Simulation summary

| Formula | Symmetry | Case | Functional | Density of states within about 0.4 eV of the Fermi level [states/eV per atom] |
|---|---|---|---|---|
| Pd6Sn2Te | P-62m | neutral Pd-on-Sn antisite, 27-atom cell | HISS | 0.228 |